With r2SCAN on HSE06 geometries, we obtain for a C-for-O substitution adjacent to a Ta-for-Hf substitution in monoclinic HfO₂ (charge -2, spin 1/2, on the O site with 4 Hf at a mean 2.20 Å, about C1 symmetry, nucleus: Hf with 7 O at 2.05 to 2.27 Å, 3.4 Å from the atom with the most spin) (remark: hardly checked against measurements for such a metal; the isotropic part lacks core polarization) a Hf-177 isotropic HFCC of 7.89 MHz and a ¹⁷⁷Hf anisotropic hyperfine parameter b (A∥ = a + 2b) of -0.30 MHz.